At the r2SCAN level, Ga$_{2}$LiRu (Fm-3m, #225) shows a smallest principal plasma frequency ħω_p of 6.72 eV, a fraction of incident solar radiation absorbed by a flat surface of 32 %, a negative of the ratio of the real to the imaginary part of the permittivity at 633 nm of 0.43, a reflectivity at 633 nm of 62 %, a daylight transmittance at a film thickness of 10 nm of 26 % and a reflectance contrast between polarisations at 633 nm of 0 points.

According to r2SCAN+rVV10, CaIn$_{5}$N$_{2}$ (P-3m1, #164) (wavelength: 633, thickness: 10) has a smallest principal plasma frequency ħω_p of 1.21 eV, an E$_{p}$,mid/E$_{p}$,max of the three principal plasma energies of 1, a reflectivity at 633 nm of 80 %, a negative of the ratio of the real to the imaginary part of the permittivity at 633 nm of 1.75, a CIELAB lightness of 89 and an a* (redness/greenness) of -1.

According to PBEsol, CHf$_{2}$N$_{3}$Zr$_{2}$ (R-3m, #166) (wavelength: 800, thickness: 10) has a smallest principal plasma frequency ħω_p of 6.65 eV, an E$_{p}$,mid/E$_{p}$,max of the three principal plasma energies of 1, a reflectivity at 800 nm of 94 %, a negative of the ratio of the real to the imaginary part of the permittivity at 800 nm of 6.34, a CIELAB lightness of 82 and an a* (redness/greenness) of 8.

At the PBEsol level, Al$_{2}$AuMg$_{3}$ (Pmma, #51) (wavelength: 250, thickness: 10) shows a smallest principal plasma frequency ħω_p of 5.87 eV, an E$_{p}$,mid/E$_{p}$,max of the three principal plasma energies of 0.99, a reflectivity at 250 nm of 75 %, a negative of the ratio of the real to the imaginary part of the permittivity at 250 nm of 2.45, a CIELAB lightness of 93 and an a* (redness/greenness) of 0.00.

At the r2SCAN+rVV10 level, NaScI3 (No. 182) shows a smallest principal plasma frequency ħω_p of 0.80 eV and a fraction of incident solar radiation absorbed by a flat surface of 82 %.

At the PBEsol level, Ca2Pb5Si (P4/mmm) (wavelength: 532, thickness: 10) shows a smallest principal plasma frequency ħω_p of 4.31 eV, a reflectivity at 532 nm of 81 %, a negative of the ratio of the real to the imaginary part of the permittivity at 532 nm of 1.77, a CIELAB lightness of 93, an a* (redness/greenness) of 0.00 and a b* component in CIE L*a*b* color space of 2.

According to PBE, MgIn2 (I41/amd) (wavelength: 633, thickness: 10) has a smallest principal plasma frequency ħω_p of 7.26 eV, a reflectivity at 633 nm of 91 %, a negative of the ratio of the real to the imaginary part of the permittivity at 633 nm of 3.10, a CIELAB lightness of 96, an a* (redness/greenness) of 0.00 and a b* component in CIE L*a*b* color space of 0.00.

According to r2SCAN+rVV10, Ba$_{2}$PtRb$_{2}$ (R-3m, #166) has a smallest principal plasma frequency ħω_p of 2.52 eV and a fraction of incident solar radiation absorbed by a flat surface of 50 %.